Simulation summary

[PBEsol] tetragonal dicobalt arsenide (I4/mmm): Debye temperature from elastic constants = 461.6 K
[PBEsol] Sr4La4Sb3As (Amm2): density = 5.744 g/cm3, average nearest-neighbour interatomic distance = 3.257 Å, lattice constant a = 6.617 Å, b-axis length = 6.606 Å, c lattice constant = 17.81 Å, d_avg (Sr site to first-shell neighbours) = 3.678 Å
[PET-OMAD-S (machine-learned potential)] InAl2P2Sb (Cm): compression modulus = 65 GPa
[HSE06] tetragonal lanthanum cuprate (I4/mmm), keeping the Gd2CuO4 lattice: average DOS within approximately ±0.2 eV of the Fermi level = 0.079 states/eV per atom
[PBEsol] orthorhombic Zr2TiCo3Cu6 (Fmmm): cell volume per atom = 12.7 A^3/atom
[PBEsol] tetragonal MoRh6Sn (P4/mmm), (001)-plane biaxial strain: +1%: cell volume per atom = 14.6 A^3/atom
[DD-RSH-CAM] monoclinic C8H4N2 (P21/c): calculated direct gap Eg,dir = 5.970 eV
[LDA] R-niobium pentoxide (C2/m), +1.2% strain applied along the [001] axis: CBM effective mass = 0.59 m_0 [lab value: Nb2O5 (α): electron mass 4 m_e (oxygen-deficient, n-type, Seebeck effect)]